When an F atom (bonded to Si of the surface; accepting an H bond from O) of reacted SiF4 (split into CH3F3Si (with CH3 from the slab, with no bond to the surface) and F (on Si)) on trimethylsilylated α-cristobalite SiO$_{2}$(101) (2.4 OSiMe3/nm², 2.4 OH/nm²) (θ = 0.61 nm⁻²) is calculated with PBEsol ΔSCF on r2SCAN+rVV10 geometries (remark: not checked against measurements; one of several forms of this termination; other products may be lower), the core-level F 1s binding-energy shift (relative to F bonded to Si in gaseous SiF4) is -2.97 eV.

We ran RPBE on rescaled r2SCAN geometries on cleavage on the (110) plane of cubic NiSi$_{2}$ [Fm$\bar{3}$m, cubic] (CaF2 prototype, layer spacing at the cut 1.90 Å, each side ending in a mixed Ni/Si plane) (remark: not checked against measurements) and found that its relaxed work of separation (both faces together, in the 1×1 cell) is 1.943 J/m², its rigid work of separation (both faces together, unrelaxed) is 2.18 J/m² and its peak traction (in rigid separation, estimated at r2SCAN's peak opening) is 20.3 GPa.

We ran PBEsol ΔSCF on r2SCAN+rVV10 geometries on a C atom (bonded to 2 H and C, and to Ir of the surface; one of 2 alike) of intact adsorbed C2H4 on adsorbate-free Ir (111) facet (θ = 0.98 nm⁻²) (remark: not checked against measurements) and found that its core-level C 1s binding-energy shift (relative to C bonded to 2 H and C in gaseous C2H4, after adding the adsorbate-free surface's work function) is -2.18 eV.

We ran ωB97M-V//ωB97X-D3(BJ) on gaseous AlMe2(SiMe3) (name: dimethyl(trimethylsilyl)aluminium) and found that its change in the cation's energy on relaxing from the neutral's geometry is -0.78 eV.